{"formula": "gas-phase dissociative ionization e⁻ + Se(iPr)Cl → SeCl⁺ + iPr + 2 e⁻", "xc": "r2SCAN-D4//ωB97X-D3(BJ)", "remark": "not checked against measurements", "thermodynamic energy threshold E_thr at 0 K [eV]": 11.56}
{"formula": "zinc-blende AlP", "sg": "F-43m", "case": "W_Al center, charge state +1, 2 unpaired electrons", "xc": "PBEsol", "nearest-neighbor W–P distance (4 P atoms) [Å]": 2.35, "stretching force constant between tungsten and each of its 4 nearest phosphorus atoms [eV/Å²]": 11.1}
{"formula": "amorphous In-Ga-Zn-O (In:Ga:Zn = 2:2:1)", "case": "Ga atom (bonded to 4 O at 1.81 to 1.91 Å) (the lower in coupling of 2 such), undefected host, quenched structure no. 8", "xc": "r2SCAN with semicore states", "remark": "such values missed their lab check; a learned potential made the glass", "gallium-71 quadrupolar coupling C_Q [MHz]": -25.0}
{"formula": "gas-phase abstraction Mo(N(CH3)2)4 + H → Mo(CH3NCH2)(N(CH3)2)3 + H2", "xc": "ωB97X-D3(BJ)", "reaction entropy change ΔS at 298 K and a pressure of 1 bar [J/(mol K)]": 23.9, "ZPE contribution to the enthalpy of reaction [kJ/mol]": -2.6}
{"formula": "AlN (wurtzite), Yb content 25% of cation sites", "case": "stress-free, Al36Yb12N48 SQS supercell, one configuration", "xc": "LDA", "basal-plane static dielectric constant at fixed strain": 9.43, "static dielectric constant along c at fixed strain": 12.13}
{"formula": "ligand-exchange pathway from MoO2Br2 + SiH(CH3)3 to MoH(O)2Br + SiBr(CH3)3 in the gas phase", "xc": "ωB97M-V//ωB97X-D3(BJ)", "Eckart κ(T) for the highest transition state at T = 100 °C": 1, "Eckart κ(T) for the highest transition state at T = 200 °C": 1, "Eckart κ(T) for the highest transition state at T = 300 °C": 1, "Eckart κ(T) for the highest transition state at T = 400 °C": 1}
{"formula": "surface reaction Al(iPr-amd)(CH3)2(ads) → Al(CH3)2(ads) + iPr-amd(ads) on CoAl(110) (Al/Co termination)", "case": "iPr-amd: N,N'-diisopropylacetamidinate", "xc": "rev-vdW-DF2", "remark": "this method puts whole depositions too far uphill", "ΔE_rxn (species adsorbed separately) [eV]": -0.26}
{"formula": "gaseous PH(OH)⁻", "case": "singlet, anion of: hydrido(hydroxo)phosphorus", "xc": "ωB97X-D3(BJ)", "zero-point vibrational energy (ZPVE) [eV]": 0.568}
{"formula": "Ru segregant at the Ti-terminated Cu(111)/TiN(111) coincidence interface", "case": "solute at the most compressed of the Cu sites, 0.66 nm² of interface per solute, matching 4:3 surface unit cells, rotated 30°, TiN at -2.4% and -2.4% strain", "xc": "r²SCAN", "remark": "not checked against measurements; an idealized interface, with no sites tried inside the TiN", "E_seg relative to a substitutional site in bulk Cu (negative if bound) [eV]": -0.09}
{"formula": "a single Co adatom on Cu(100) with In in a quarter of its top layer", "xc": "transition-state theory on r2SCAN+rVV10", "remark": "not checked against measurements; the adatom is metastable, as it's lower once it enters or rearranges the surface; the added element's arrangement is assumed", "site-to-site jump frequency per path along the easiest direction at 25 °C [s⁻¹]": 1400, "site-to-site jump frequency per path along the easiest direction at 100 °C [s⁻¹]": 120000, "site-to-site jump frequency per path along the easiest direction at 250 °C [s⁻¹]": 1.8e+07, "site-to-site jump frequency per path along the easiest direction at 400 °C [s⁻¹]": 2.9e+08}
{"formula": "low-density amorphous InGaZnO4 (4.75 g/cm³)", "case": "Zn atom (bonded to 4 O at 1.89 to 2.05 Å) (the higher in coupling of 2 such), undefected host, quenched structure no. 5", "xc": "r²SCAN", "remark": "such values missed their lab check; a learned potential made the glass", "⁶⁷Zn NQCC (C_Q) [MHz]": 23.5, "electric field gradient asymmetry parameter": 0.89}
{"formula": "BaHg2Tl2 intermetallic", "sg": "P42/mnm", "case": "r2SCAN lattice parameters and atomic positions", "xc": "PBEsol", "Sharvin conductance per unit area through the (001) plane [×10¹⁵ S/m²]": 0.288, "Sharvin conductance per unit area through the (100) plane [×10¹⁵ S/m²]": 0.209, "Sharvin conductance per unit area through the (110) plane [×10¹⁵ S/m²]": 0.214, "Sharvin conductance per unit area through the (101) plane [×10¹⁵ S/m²]": 0.282, "Sharvin conductance per unit area through the (111) plane [×10¹⁵ S/m²]": 0.275}
{"formula": "beta-Si3N4", "case": "C_i center, charge +1, spin 1/2, about C1 symmetry, nucleus: N with 3 Si at 1.71 to 1.73 Å, 2.77 Å from the atom with the most spin", "xc": "HSE06", "isotropic part of the nitrogen-14 hyperfine tensor [MHz]": 6.15, "dipolar hyperfine coupling T of ¹⁴N (A∥ = A_iso + 2T) [MHz]": 1.24, "¹⁴N nuclear quadrupole coupling constant [MHz]": -2.10, "asymmetry parameter η": 0.18, "net spin within the atom's Voronoi cell [electrons]": 0.022, "N_s↑ − N_s↓ in the atom's PAW sphere [electrons]": 0.002}
{"formula": "wurtzite ZnO", "case": "Hf_Zn center, charge state +2, free-carrier scattering neglected, defect concentration 1 × 10²⁰ cm⁻³, directionally averaged", "xc": "PBEsol (partly with r2SCAN force constants) + T-matrix and Boltzmann transport", "remark": "the same calculation in r2SCAN missed its lab check on dopants that give free carriers; the change in the bonds probably reaches beyond the atoms calculated", "κ_L (300 K, defect mass perturbation only) [W/(m·K)]": 30.9}
{"formula": "the reaction CH3CHCH* → CH3CCH* + H* on Ru(10-11)", "xc": "harmonic transition-state theory on optB88-vdW//rev-vdW-DF2", "remark": "the same calculation in rev-vdW-DF2 missed its lab check on barriers", "lg(k_fwd/s⁻¹) at 200 °C": 11.7, "lg(k_fwd/s⁻¹) at 300 °C": 11.9, "lg(k_fwd/s⁻¹) at 400 °C": 12.1, "log₁₀(k_−1/s⁻¹), reverse step, per site with θ = 1 for each reacting adsorbate, T = 300 °C": 5.9}
{"formula": "an isolated pair of neutral Sn and Pb atoms", "case": "lowest electronic state found, classical scattering by the repulsive part of the potential, by centre-of-mass energy", "xc": "scalar-relativistic r2SCAN", "remark": "not checked against measurements", "diffusion cross section at 100 eV [Å²]": 5.87, "diffusion cross section at 300 eV [Å²]": 3.92, "diffusion cross section at 1000 eV [Å²]": 2.30, "diffusion cross section at 3000 eV [Å²]": 1.28}
{"formula": "single Zn atom on S-deficient freestanding monolayer 1T-SnS2, one S atom removed from the top surface", "xc": "r2SCAN+rVV10", "remark": "not checked against measurements; may not be converged; a lower state that displaces an atom of the sheet isn't counted", "permeation barrier across the sheet, referenced to the lowest-energy site [eV]": 1.69}
{"formula": "gas-phase reaction Nb((CH3)3CN)(N(CH3)2)3 → NbH((CH3)3CN)(N(CH3)2)2 + CH3NCH2", "xc": "r2SCAN-D4//PBE0-D3(BJ)", "remark": "the same calculation in ωB97M-V missed its lab check on main-group barriers; the saddle lies below the separated products", "single-step activation enthalpy at 298 K [kJ/mol]": 172.8}
{"formula": "O(ads) as an atomic adsorbate on Si-terminated TaSi2(10-12)", "xc": "optB88-vdW//rev-vdW-DF2", "remark": "the same calculation in rev-vdW-DF2 missed its lab check; the surface itself rearranges", "ΔE_form (ref. H2O(g) and H2(g)) [eV]": -1.65}
{"formula": "clean (110)-oriented NiAl surface", "case": "C atom (bonded to 3 H and C; one of 4 alike) of intact adsorbed Si(OEt)4, 1.08 nm⁻² coverage", "xc": "RPBE ΔSCF on r2SCAN+rVV10 geometries", "remark": "not checked against measurements; partly dissociated, with a bond stretched by over 18%; the hole is probably overscreened in this small cell", "core-level C 1s binding-energy shift (relative to C bonded to 3 H and C in gaseous Si(OEt)4, after adding the adsorbate-free surface's work function) [eV]": -0.68}
{"formula": "amorphous form of In2O3", "case": "In atom (neighbours O at 2.07, 2.10, 2.18, 2.20, 2.35 and 2.49 Å; nearest metal In at 2.94 Å; 3.03 Å from the defect) at interstitial H (charge +1; as a hydroxyl; nearest metals In at 2.6 Å, In at 2.6 Å, In at 2.9 Å, In at 3.0 Å and In at 3.2 Å)", "xc": "r2SCAN ΔSCF", "remark": "not checked against measurements; a learned potential made the glass; without the cell's charged background, about 0.2 eV higher per unit of positive charge", "In 3d chemical shift in binding energy, referenced to the average of all In sites in the defect-free film [eV]": 0.35}
{"formula": "NiAs-type SnCu", "xc": "RPBE", "cell parameter a [Å]": 4.2396, "lattice parameter c [Å]": 5.1399, "observed": "a = 4.198, c = 5.096 Å (NiAs type, 298 K)"}
{"formula": "amorphous Al2O3 with 7.2 OH per nm²", "case": "MoO2Cl2 adsorbed on a full inhibitor layer of ethanethiol (bound by EtSH + OH* → C2H5S* + H2O; 4.5 per nm²), 1.11 nm² cell", "xc": "optB88-vdW//r2SCAN+rVV10", "remark": "not checked against measurements; one patch of a glass that a learned potential made; the slab has a lower form", "molecular E_ads, negative for exothermic adsorption [eV]": -1.01}
{"formula": "elementary step cyclo[C(CH2CH3)(O)CHCHCHCH]* → (EtCp)* + O* over Ni(111)", "xc": "harmonic transition-state theory on optB88-vdW//rev-vdW-DF2", "remark": "the same calculation in rev-vdW-DF2 missed its lab check on barriers", "lg(k_fwd/s⁻¹) at 200 °C": 10.1, "lg(k_fwd/s⁻¹) at 300 °C": 10.7, "lg(k_fwd/s⁻¹) at 400 °C": 11.1, "log₁₀(k_−1/s⁻¹), reverse step, per site with θ = 1 for each reacting adsorbate, T = 300 °C": 1.2}